[DFT (r2SCAN)] B20 PdGa(001) surface, d_slab = 14.6 Å: work function = 4.45 eV
[DFT (r2SCAN)] ScVAu4 in P4/mmm, neutral vacant vanadium site, 24-atom supercell: density of states within about 0.4 eV of the Fermi level = 0.454 states/eV per atom, spin polarisation near the Fermi level = 10.81 %, net spin moment of the cell = 6.467 μB, largest spin moment on one atom = 2.450 μB
[DFT (PBEsol)] VCuAl, slab model of the (001) surface, thickness of about 8 Å, with substitution of the outermost Cu by Au: density of states within about 0.2 eV of the Fermi level = 0.709 states/eV per atom
[LDA (VWN)] MoPt(101) surface in P4/mmm, d_slab = 11.3 Å: density of states within about 0.2 eV of the Fermi level = 1.067 states/eV per atom
[HSEsol] NbNi8, slab model of the (100) surface, roughly 11 Å in thickness, a {110} face of the cubic parent, outermost nickel substituted with cobalt: magnetic moment = 0.76 μB/atom
[DFT (PBEsol)] IrRhZnSn, slab model of the (110) surface, thickness of about 9 Å, with substitution of the outermost Ir by Ru: work function = 4.78 eV
[GFN1-xTB (tight binding)] SnSi7C2Ge6 in Imm2, neutral vacant Si site (next to 2 C and 2 Ge), 32-atom supercell: density of states within about 0.4 eV of the Fermi level = 0.341 states/eV per atom
[DFT-LDA] In4SeS3 in P1: hole mass (harmonic mean over directions) = 0.336 m_e
[DFT (PBEsol)] Ga4SnSb2S in Fmm2: volume = 26.7 Å³/atom
[v2-sregTM] CrRu2 in C2/m, (100) surface, 4.6 Å film: density of states within about 0.2 eV of the Fermi level = 1.252 states/eV per atom
[DFT (r2SCAN)] YIn3N4 in Pm-3m, C substituting for N (next to 6 In), 12.5% C: density of states within about 0.4 eV of the Fermi level = 0.317 states/eV per atom
[SG4] Hf2Te3(100) surface in P21/m, d_slab = 13.9 Å (remark: doubtful: it includes the strain energy of another functional's geometry): surface energy = 0.68 J/m2
[DFT (PBEsol)] Ga3P2As in C2/m, (100) surface, 11.8 Å film: electron affinity = 4.04 eV
[hybrid DFT (HSE06)] LiZn2GaSe4 in I-42m, neutral antisite Ga on the Li sublattice, 40-atom simulation cell, with respect to the elemental phases (remark: doubtful: it includes the strain energy of another functional's geometry): formation energy = 3.49 eV
[r2SCAN+rVV10] Ge2SnF8 in C2/m, free-standing 2D crystal, 3 monolayers: ionization potential = 7.36 eV
[DFT (r2SCAN)] Cu5O8 in F-43m (remark: doubtful): elastic constant C44 = 52.57 GPa, largest spin moment on one atom = 0.736 μB, Poisson's ratio (Hill average) = 0.371, longitudinal speed of sound in a polycrystal = 5.797 km/s, transverse speed of sound in a polycrystal = 2.625 km/s, elastic Debye temperature = 402.8 K
[MACE-MPA-0 (machine-learned potential)] Ba5Zn4Ga in P4/mmm (remark: without LO-TO splitting): highest zone-center phonon = 104 cm-1
[DFT (PBEsol)] Mg4SiGeO8 in Pmc21: theoretical band gap = 3.97 eV
[DFT (r2SCAN)] Hf2Ni in I4/mcm: lattice constant a = 6.375 Å, lattice constant c = 5.232 Å, density = 12.98 g/cm³, mean distance to the nearest neighbour = 2.683 Å, shortest distance between two atoms = 2.616 Å [expt.: a = 6.405, c = 5.252 Å]
[HISS] melilite-type Be2Nd2SiO7(100) surface, d_slab = 3.7 Å (remark: doubtful: the result may have an error that comes from the set-up or the analysis): largest spin moment on one atom = 2.841 μB
[hybrid DFT (HSE06)] CsYMnBr6 in P312: theoretical widest gap near the Fermi level = 4.773 eV, theoretical gap between filled and empty levels = 4.773 eV, largest spin moment on one atom = 4.669 μB
[r2SCAN+rVV10] Ni2Ge in P63/mmc, Mo substituting for Ge, 16.7% Mo: density of states within about 0.4 eV of the Fermi level = 0.602 states/eV per atom
[hybrid DFT (HSE06)] lutetium orthovanadate (LuVO4) in C2/c, Ru incorporated on the Lu sublattice, 1-in-4 replacement: lattice constant a = 4.929 Å, lattice constant c = 11.13 Å, mean distance from the doped site to its 8 nearest neighbours = 2.335 Å, change in volume per atom = -0.988 %
[DFT (r2SCAN)] MgLa2Sn9 in P4/mmm, Ga substituting for Sn (site 3 of 4), 1 in 18: lattice constant a = 4.760 Å, lattice constant c = 14.12 Å, mean distance from the doped site to its 12 nearest neighbours = 3.365 Å, change in volume per atom = -1.027 %
[SCAN+rVV10] MgCuP in F-43m, neutral antisite Cu on the Mg sublattice, 24-atom supercell (remark: doubtful): net spin moment of the cell = 0.404 μB, largest spin moment on one atom = 0.030 μB
[DFT (PBEsol)] LaIn, slab model of the (110) surface, thickness of about 14 Å, with substitution of the outermost In by Ga: work function = 3.08 eV
[HSEsol] MnGaGe in P4/nmm, Cu incorporated on the Ga sublattice, 1-in-8 replacement: density of states within about 0.4 eV of the Fermi level = 0.315 states/eV per atom, spin polarisation near the Fermi level = -25.74 %, net spin moment of the cell = 25.72 μB, largest spin moment on one atom = 3.494 μB
[DFT (r2SCAN)] Mg3Y2Co2 in Cmmm, neutral vacant Y site, 35-atom simulation cell, with respect to the elemental phases (remark: doubtful: the cells may be in different spin or electronic states, so their differences needn't come from the stated change): formation energy = 1.67 eV
[rVV10] TiVCl6 in C2/m, Ni incorporated on the vanadium sublattice, 1-in-4 replacement: net spin moment of the cell = 1 μB, largest spin moment on one atom = 2.079 μB
[DFT (r2SCAN)] Sr6TiO8 in Fm-3m: formation energy = -3.11 eV/atom
[DFT-LDA] ZrPdIn2(010) surface in Cmcm, d_slab = 10.4 Å (remark: doubtful: it includes the strain energy of another functional's geometry): surface energy = 1.34 J/m2
[DFT (r2SCAN)] WPO5 in C2/c, As incorporated on the O sublattice (site 2 of 3), 1-in-20 replacement: lattice constant a = 7.210 Å, lattice constant b = 7.898 Å, lattice constant c = 7.363 Å, mean distance from the doped site to its nearest neighbour = 2.207 Å, change in volume per atom = 2.265 %